[r2SCAN meta-GGA] Sc₃Hf₅P₈ (R-3m, No. 166), Cl_P defect (next to 4 Hf and 2 Sc), Cl doping level: 6.25%: density of states within about 0.4 eV of the Fermi level = 0.344 states/eV per atom
[MS-PBEl] Cd₂Si (Fm-3m, No. 225): density of states within about 0.4 eV of the Fermi level = 0.234 states/eV per atom
[r2SCAN+SOC] Ba₂In₅Al₃ (P-4m2, No. 115): density of states within about 0.4 eV of the Fermi level = 0.259 states/eV per atom
[r2SCAN meta-GGA] Nb₄W₂Mo₃ (P-3m1, No. 164), Zr_Nb defect (14-fold site), site fraction 1/16 (remark: doubtful: the average over energy may be far from the value at the Fermi level itself, and can even change the other way): density of states within about 0.4 eV of the Fermi level = 0.606 states/eV per atom